Calculated properties

CaZrO3 in R-3c; TM; hole mass (harmonic mean over directions) 0.762 m_e
Mg1 O5 Si1 Zr1 in Cc, monoclinic; PBEsol (remark: doubtful); hole mass (harmonic mean over directions) 4.093 m_e
Al6 O12 Te1 in R3̄, rhombohedral; LDA+U; hole mass (harmonic mean over directions) 1.120 m_e
As1 Be1 Ge1 P1 in Cc, monoclinic; MS-PBEl; hole mass (harmonic mean over directions) 0.245 m_e
Bi4 Br2 Cl1 I1 S4 in Fmm2, orthorhombic; r²SCAN+D4+SOC (remark: doubtful); hole mass (harmonic mean over directions) 0.524 m_e
AlInV2O8 in C2/m; PBEsol (remark: doubtful); hole mass (harmonic mean over directions) 1.953 m_e
BeZn3SeTeS2 in Pmm2; vdW-DF3-opt2 (remark: doubtful); hole mass (harmonic mean over directions) 0.459 m_e
ZnCdGeSe4 in I-4; LDA; hole mass (harmonic mean over directions) 0.274 m_e; shear modulus (Hill average) 18.66 GPa; Young's modulus (Hill average) 48.24 GPa; highest zone-centre vibration of the computed cell 276.1 cm⁻¹; energy of mixing from Cd2GeSe4 and Zn2GeSe4 in the I-42m structure 1.465 meV/atom; Poisson's ratio (Hill average) 0.293
HfZrTiO6 in P3m1; rVV10; hole mass (harmonic mean over directions) 4.626 m_e
Ge1 Hf1 Mg4 O8 in F4̄3m, cubic; revTPSS (remark: doubtful); hole mass (harmonic mean over directions) 2.742 m_e
Ba1 Li2 Se2 in I4/mmm, tetragonal; MVS; hole mass (harmonic mean over directions) 0.704 m_e
F1 Na2 Nb1 O3 in I4mm, tetragonal; LDA; hole mass (harmonic mean over directions) 1.621 m_e
Mg2Zn2CdS5 in Cm; PBEsol; hole mass (harmonic mean over directions) 0.665 m_e; shear modulus (Hill average) 22.94 GPa; Young's modulus (Hill average) 61.63 GPa; highest zone-centre vibration of the computed cell 362.6 cm⁻¹; energy of mixing from Mg2Zn3S5 and Mg2Cd3S5 in the Imm2 structure 3.721 meV/atom; Poisson's ratio (Hill average) 0.343
Mg3 S5 Te3 Zn5 in P3m1, trigonal; r2SCAN; hole mass (harmonic mean over directions) 0.394 m_e
As2 Mg1 Si1 in Pna2₁, orthorhombic; PBEsol; hole mass (harmonic mean over directions) 0.288 m_e; shear modulus (Hill average) 26.60 GPa; Young's modulus (Hill average) 69.79 GPa; Poisson's ratio (Hill average) 0.312; longitudinal speed of sound in a polycrystal 5.211 km/s
Ca1 Mg1 Se2 in R3m, rhombohedral; GLLB-SC; hole mass (harmonic mean over directions) 0.523 m_e
Au1 H5 Rb2 in I4mm, tetragonal; PBEsol+D3 (remark: doubtful); hole mass (harmonic mean over directions) 2.492 m_e
Bi1 La1 O6 Ti1 in P312, trigonal; HSE06 (remark: doubtful); hole mass (harmonic mean over directions) 2.076 m_e
Ba2 Cl3 S3 Sr1 Tl3 in Cm, monoclinic; optPBE-vdW; hole mass (harmonic mean over directions) 1.157 m_e; energy of mixing from SrTlSCl and BaTlSCl in the R3m structure 0.381 meV/atom
Cd2 Ge1 O6 Zn3 in R3, rhombohedral; r2SCAN; hole mass (harmonic mean over directions) 0.851 m_e
Pb1 S4 Zn3 in P4̄3m, cubic; TM; hole mass (harmonic mean over directions) 0.852 m_e
Ca1 O6 Sr2 W1 in C2/m, monoclinic; r²SCAN+rVV10; hole mass (harmonic mean over directions) 3.048 m_e
Br1 H1 N2 Sr4 in R3̄m, rhombohedral; TPSS; hole mass (harmonic mean over directions) 2.868 m_e
Li2Sr2PAs in P-6m2; r²SCAN+D3(BJ); hole mass (harmonic mean over directions) 0.341 m_e
In2 O5 Pb2 in P4/mmm, tetragonal; LDA; hole mass (harmonic mean over directions) 0.731 m_e; elastic constant C11 144.4 GPa; elastic constant C12 235.4 GPa; elastic constant C13 80.34 GPa; elastic constant C33 144.1 GPa
Cd2Mg2SeTe3 in P3m1; r²SCAN+rVV10; hole mass (harmonic mean over directions) 0.360 m_e
ScYTa2O8 in P2; PBEsol (remark: doubtful); hole mass (harmonic mean over directions) 2.644 m_e
Al2 Ga1 N4 Sc1 in P3m1, trigonal; r²SCAN+D3(BJ)-ATM; hole mass (harmonic mean over directions) 0.841 m_e
Cd2 Hg1 S2 Se1 in Imm2, orthorhombic; r2SCAN; hole mass (harmonic mean over directions) 0.217 m_e
Ge1 O8 Si1 Zn4 in F4̄3m, cubic; WC; hole mass (harmonic mean over directions) 1.162 m_e
LiAlSn2O6 in R3; N12 (remark: doubtful); hole mass (harmonic mean over directions) 2.167 m_e
Lu4Se3O4 in Amm2; r2SCAN; hole mass (harmonic mean over directions) 0.158 m_e